r²SCAN run on Lu4ZrAg5 in P4/mmm, +5.4% shear strain between [001] and [110] finished: electronic density of states near the Fermi level (within about 0.2 eV) = 0.752 states/eV per atom, E(ε) − E(0) = 8.056 meV per atom, τ_shear = 2.259 GPa